DFT results

Task: estimate the DFT-PBEsol result for Al5Pd4Mn (No. 123).
Answer: elastic constant C13 141.7 GPa, elastic constant C33 220.3 GPa, elastic constant C44 95.46 GPa, largest spin moment on one atom 1.240 μB, Poisson's ratio (Hill average) 0.334 and longitudinal speed of sound in a polycrystal 5.839 km/s

Q: What does DFT-HSE06 give for Ni substituting for Cu (next to 10 Cu and 2 Ir) in IrCu7 (Fm-3m) (1 in 28)?
A: The density of states within about 0.4 eV of the Fermi level is 0.344 states/eV per atom.

Task: estimate the DFT-r2SCAN result for a substitutional vanadium impurity at the Mn site in Ni2PtMnN (No. 123) (substituted fraction x = 1/8).
Answer: lattice constant a 3.805 Å, lattice constant c 7.746 Å, mean distance from the doped site to its 2 nearest neighbours 1.944 Å and change in volume per atom -0.257 %

Q: What does DFT-HSE06 give for the neutral C interstitial in Al2Hf6N (No. 225) (calculated in a cell of 36 atoms)?
A: The density of states within about 0.4 eV of the Fermi level is 0.534 states/eV per atom.

Task: estimate the DFT-r2SCAN result for the (110) surface of Fe4Co3PtNi2 (P4mm) (8.0 Å film).
Answer: surface energy 2.25 J/m2

Task: estimate the optPBE-vdW result for the (010) surface of MgSnPAs (Cc) (12.7 Å film).
Answer: electron affinity 4.44 eV

Task: estimate the r2SCAN+D3(BJ) result for RhSbS3 (P21/m).
Answer: formation energy -0.48 eV/atom

Task: estimate the DFT (LDA) result for a neutral vacant Sb site in CoTi6Sb2 (No. 189) (calculated in a cell of 27 atoms).
Answer: density of states within about 0.4 eV of the Fermi level 1.226 states/eV per atom

Q: What does HISS give for the (1 1 0) surface plane of AgMgCl3 (No. 11) (t_film = 13.1 Å)?
A: The ionization energy is 8.12 eV.

Task: estimate the WC result for NbZr3Hf2N6 (No. 99).
Answer: density of states within about 0.4 eV of the Fermi level 0.344 states/eV per atom

Task: estimate the HISS result for the (1 0 0) surface plane of Cs2TeCl4Br2 (No. 139) (t_film = 11.3 Å) (remark: doubtful: it includes the strain energy of another functional's geometry).
Answer: surface energy 0.07 J/m2

Task: estimate the mBEEF result for ordered Cs0.5Rb1.5PdH4 (No. 81).
Answer: mean electron effective mass 1.03 m_e

Q: What does DFT-PBEsol give for a substitutional Ge impurity at the Cu site in L12 Cu3Pd (substituted fraction x = 1/24)?
A: The density of states within about 0.4 eV of the Fermi level is 0.311 states/eV per atom.

Q: What does DFT-r2SCAN give for the (1 0 0) surface plane of Ni8PtCo4 (No. 12) (t_film = 11.7 Å)?
A: The work function is 4.42 eV.

Q: What does r2SCAN+D3(BJ)-ATM give for Ag3Zr2 (No. 129)?
A: The volume is 19.1 Å³/atom.

Q: What does HISS give for the (0 1 0) surface plane of SnPbS2 (No. 12) (t_film = 10.3 Å)?
A: The ionization energy is 4.34 eV.

Task: estimate the OFR2 result for neutral antisite Te on the Se sublattice (next to 2 Mo and 1 Nb) in a sheet of Mo2NbSe4Te2 (calculated in a cell of 27 atoms).
Answer: density of states within about 0.4 eV of the Fermi level 0.521 states/eV per atom

Q: What does DFT-HSE06 give for the (100) surface of BaZn2Si2 (I4/mmm) (6.7 Å film) (remark: doubtful: it includes the strain energy of another functional's geometry)?
A: The surface energy is 0.87 J/m2.

Q: What does r2SCAN-L give for MoNi8 (I4/mmm)?
A: The density of states within about 0.2 eV of the Fermi level is 1.252 states/eV per atom.

Q: What does DFT-PBEsol give for Cu5Al2Ga (Fmmm)?
A: The density of states within about 0.4 eV of the Fermi level is 0.210 states/eV per atom.

Task: estimate the HSE12s+SOC result for the (11-20) surface plane of InCu2LaO4 (No. 164) (t_film = 5.4 Å).
Answer: computed band gap 1.83 eV

Q: What does vdW-DF3-opt2 give for the (0 1 0) surface plane of InCdAgSe3 (No. 8) (t_film = 4.3 Å)?
A: The computed band gap is 1.34 eV.

Task: estimate the DFT-r2SCAN result for ordered Ga0.5Al0.25In0.25P0.75As0.25 (No. 8).
Answer: shear modulus (Hill average) 46.55 GPa, Young's modulus (Hill average) 116.8 GPa, energy of mixing from Ga2Al2P3As and Ga2In2P3As in the Cmm2 structure 5.967 meV/atom, Poisson's ratio (Hill average) 0.255, Vickers hardness (empirical estimate) 7.029 GPa and longitudinal speed of sound in a polycrystal 5.802 km/s

Q: What does SevenNet-l3i5 (machine-learned potential) give for PtCoIr2Sr4 (No. 6)?
A: The volume is 33.4 Å³/atom.